First-principles data

formula & space group & method & density of electronic states g(E) within roughly 0.2 eV on either side of the Fermi level [states/eV per atom] \\
\hline
CdPd2 & No. 194 & WC & 0.350 \\